Simulation summary

rev-vdW-DF2 gives Co/Si-terminated CoSi2(110) with an adlayer of P atoms (slab area 1.21 × 10⁻¹⁴ cm² per cell) (remark: at best metastable in rev-vdW-DF2; lies above a mixture of thinner and denser layers in rev-vdW-DF2) a work function for an areal density of 15.7 adsorbates per nm² of 4.68 eV and a layer-averaged Bader charge of the adsorbates at a surface density of 15.7 nm⁻² of -0.23 e.
r2SCAN-D4//ωB97X-D3(BJ) predicts that gaseous InCl2(NH3) (name: amminedichloroindium) (remark: not checked against measurements) has an ionisation energy (vertical) of 8.12 eV, an adiabatic ionization energy of 7.09 eV, an EA (vertical) of 1.79 eV, an adiabatic electron affinity (AEA) of 2.58 eV and an anion VDE of 3.29 eV.
HSE06-D3//r2SCAN+rVV10 predicts that MoO2Cl2 adsorbate on the (110) face of fluorinated rutile TiO2, 5.2 terminal F/nm² and 5.2 bridging F/nm² (non-dissociative adsorption, θ = 0.87 nm⁻²) (remark: not checked against measurements; depends on the slab's thickness; the surface is metastable, as it has a lower form) has an Ead (negative values indicate attraction to the surface) of -0.60 eV.
r2SCAN+rVV10 with PBEsol's Born charges and ε∞ predicts that a rutile-based superlattice of TiO2 and GeO2 layered parallel to the (001) plane (5 then 1 cation planes per repeat, cell relaxed to zero stress and then held fixed, C2/m symmetry, axes referred to ideal rutile with a ≤ b, one domain, 0 K) (remark: this method missed its lab check; undoped rutile TiO2 comes out much too soft) has an out-of-plane dielectric constant between fields of ±1 MV/cm of 131, a ΔP⊥ at an out-of-plane field of 1 MV/cm of 11.53 μC/cm² and an energy stored per unit volume at 1 MV/cm along the layer normal of 5.50 J/cm³.
RPBE//r2SCAN+rVV10 predicts that the reaction SiHCl3(g) → SiHCl2* + Cl* (dissociative adsorption; the two halves go to facing atoms of two dimer rows) at whichever two nearby dimer atoms give the lowest path (bare Si and bare Si) on clean Ge(001)-2×1, with its top layer of Si (2.56 nm² cell) (remark: not checked against measurements) has a precursor-state adsorption energy before reaction (negative = bound) of 0.46 eV, an E(product) − E(separated reactants) of -0.97 eV and an energy of reaction from isolated reactants to product, at the best site identified of -1.50 eV.
optB88-vdW//rev-vdW-DF2 predicts that the reaction SiH4* + Cl* → SiH3* + HCl* on Si-terminated TaSi2(10-12) (remark: not checked against measurements) has a ΔE_rxn (species adsorbed separately) of 0.91 eV.
RPBE gives B at the Σ11(113)[1-10] STGB in bcc Mo (segregant areal density 1.01 nm^-2) (remark: the same calculation in r2SCAN missed its lab check) a minimum segregation energy over all sites, relative to the most stable bulk Mo site (negative if bound) of -3.46 eV.
r2SCAN+rVV10 gives the reaction Ga* + 3 F* → Ga vacancy + GaF3(g) at a top Ga atom (originally bonded to 3 F and 2 O) on fluorinated β-Ga2O3(010) with 11.6×10¹⁴ F/cm² (periodic surface cell, 1.37 nm² in area) (remark: not checked against measurements; the surface is metastable, as it has a lower form) an etch product desorption energy of 4.97 eV.